Calculations on Ru$_{2}$Ag$_{2}$Co (R3m) with MACE-MPA-0 (machine-learned potential) yield a formation energy of 0.3 eV/atom.